Computed values

formula; space group; system; theory; remark; result
NbWMn4; P-3m1; -; MACE-MPA-0 (machine-learned potential); -; bulk modulus 210 GPa
stannite-type Cu2ZnSiTe4; -; (001) in-plane biaxial strain of +2.4%; PBEsol; -; "energy relative to the unstrained cell 6.167 meV/atom; mean in-plane stress, positive in tension 1.575 GPa"
Pt2CuAl4; C2/m; in the Ni2CuAl4 lattice; rev-vdW-DF2; -; density of states within about 0.2 eV of the Fermi level 0.277 states/eV per atom
InPO; C2/m; -; rev-vdW-DF2; doubtful; hole mass (harmonic mean over directions) 0.562 m_e
Ca3AsBrCl2; P4/mmm; -; PBEsol; -; energy of formation -2.00 eV/atom
CrTi5ZrN7; R3m; -; PET-OMat-S (machine-learned potential); -; volume 9.8 Å³/atom
TiCoPtAl; Pmma; +1.5% uniaxial strain parallel to [010]; r2SCAN-L; -; density of states within about 0.2 eV of the Fermi level 0.711 states/eV per atom
ScV2In4; I4/mmm; P = 8 GPa; PBEsol; -; volume 17.9 Å³/atom
MnRhPdGa; F-43m; -; RPA@PBEsol; doubtful: it includes the strain energy of another functional's geometry; energy of formation -0.60 eV/atom
Cr2AgCu; P4/mmm; -; HSE12; doubtful: it relaxed to a cell whose proportions differ from the given one's by over 8%; volume 15.8 Å³/atom
CdInGaGeN4; I-4; -; HSE06; -; calculated band gap 1.79 eV
HfTiAsSb; P63mc; -; HSE06; -; "elastic constant C33 173.8 GPa; elastic constant C44 96.68 GPa; Poisson's ratio (Hill average) 0.254; longitudinal speed of sound in a polycrystal 4.548 km/s; transverse speed of sound in a polycrystal 2.612 km/s; elastic Debye temperature 313.0 K"
RuAgF6; P-31c; P = 10 GPa; HSE06; -; largest spin moment on one atom 1.824 μB
Hf2NbSe2Te4; P3m1; (0001) in-plane biaxial strain of +1.5%; LDA; -; calculated band gap 0.00 eV
Co5RuAl6; Cmmm; -; r2SCAN; -; energy of formation -0.59 eV/atom
chlorine(V) fluoride (ClF5); Cmc2_1; -; GLLB-SC; -; mean electron mass 4.51 m_e